First-principles data

W diffusion along the coincidence interface of Ru(0001) with N-terminated TiN(111), matched at 16:13 surface cells, rotated by 13.9°, TiN strained by 0.3% and 0.3%
functional: r2SCAN
remark: this method missed its lab check; an idealized interface
substitutional W energy relative to the most stable W site there: 0.00 eV
excess energy of the W_Ru–V_Ru defect complex over the most favorable W state there: 0.78 eV